Calculated properties

At the HSE06 with spin–orbit coupling level, orthorhombic TiNiSi [Pnma, No. 62] shows an intrinsic Seebeck coefficient at 300 K of -18 uV/K, an intrinsic Seebeck coefficient at 600 K of -16 uV/K and an intrinsic Seebeck coefficient at 900 K of -16 uV/K.